With r2SCAN+rVV10, we obtain for rhombohedral Sb2Te3 (R-3m) a root-mean-square displacement of Sb along one axis at 0 K of 0.044 angstrom and a root-mean-square displacement of Te along one axis at 0 K of 0.041 angstrom.
Calculations on SnGeMoO6 (P4_2nm) with DFT (r2SCAN) yield a root-mean-square displacement of Sn along one axis at 0 K of 0.029 angstrom, a root-mean-square displacement of Ge along one axis at 0 K of 0.033 angstrom, a root-mean-square displacement of Mo along one axis at 0 K of 0.030 angstrom and a root-mean-square displacement of O along one axis at 0 K of 0.052 angstrom.